{"formula": "Si dangling bond (backed by two O and one Ge) with added F near the interface of SiO2 on Ge(001)", "case": "within non-crystalline SiO2, 1.1 Å from interface no. 2", "xc": "hybrid DFT (HSE06)", "remark": "one site in one model; the site was built around H, so may be tight; a lower structure may be missing; not checked against measurements", "energy gained on binding F from an interstitial site 7.1 Å deep in the Ge (positive if bound), with E_F at the Ge valence-band maximum [eV]": 2.65, "energy gained on trapping F from an interstitial site 7.1 Å deep in the Ge with E_F at Ge midgap [eV]": 2.98, "energy cost of moving the bound F to an interstitial site 7.1 Å into the Ge when the Fermi level lies at the Ge conduction band minimum (CBM) [eV]": 2.98}
{"formula": "a Ge dangling bond (backed by three Ge) with added F near the interface of HfO2 on Ge(001)", "case": "0.4 Å into the Ge from interface 1, the upper (001) face of Ge against HfO2", "xc": "DFT (r2SCAN)", "remark": "one site in one model; the site was built around H, so may be tight; a lower structure may be missing; not checked against measurements", "energy gained on binding F from an interstitial site 7.1 Å deep in the Ge (positive if bound), with E_F at the Ge valence-band maximum [eV]": 2.29, "energy gained on trapping F from an interstitial site 7.1 Å deep in the Ge with E_F at Ge midgap [eV]": 2.02, "energy cost of moving the bound F to an interstitial site 7.1 Å into the Ge when the Fermi level lies at the Ge conduction band minimum (CBM) [eV]": 1.76}